crystal & system & theory & remark & IR intensity per cell with the field normal to the surface [km/mol] \\
\hline
α-cristobalite SiO2(101) with 4.9 single silanols per nm² & band of the O-H stretch of weakly hydrogen-bonded OH bonded to Si (the lower in wavenumber of 2 such; one mode per cell) at the reacting site before the step O-H* + Hf(MeCp)2Me(OMe) → O-Hf(MeCp)Me(OMe)* + MeCpH, 1.6 nm² cell & r2SCAN+rVV10 & not checked against measurements & 18 \\